amorphous In-Ga oxide (In:Ga = 1:5), Ga atom (bonded to 4 O; 2.49 Å from the defect) at an O vacancy holding one H (charge -1; as H on metal; the missing O was bonded to 1 In and 2 Ga; nearest metals Ga at 1.7 Å, In at 1.8 Å, Ga at 2.2 Å, Ga at 3.2 Å and Ga at 3.3 Å) by HSE06 on r2SCAN geometries (remark: such values missed their lab check; a learned potential made the glass; metals trap two of the electrons, and in HSE06 such forms are almost never as stable as charge +1) → ⁷¹Ga quadrupolar coupling constant C_Q 25.7 MHz
non-crystalline Ga2O3, Ga atom (bonded to 4 O; 3.45 Å from the defect) at an O vacancy holding two H (charge +2; as one H on metal and a hydroxyl; the missing O was bonded to 3 Ga; nearest metals Ga at 1.7 Å, Ga at 2.1 Å, Ga at 2.9 Å, Ga at 3.3 Å and Ga at 3.4 Å) by HSE06 on r2SCAN geometries (remark: such values missed their lab check; a learned potential made the glass; the sign means little, as η is near 1) → ⁷¹Ga quadrupolar coupling constant C_Q -20.4 MHz